{"formula": "tetragonal CdHg2S3SnTe", "sg": "I4/mmm", "xc": "PBEsol", "remark": "doubtful: the cell and its end members may not have kept one structure", "mixing enthalpy with respect to P4/mmm CdSnHg2Te4 and P4/mmm CdSnHg2S4 [meV per atom]": 24.20}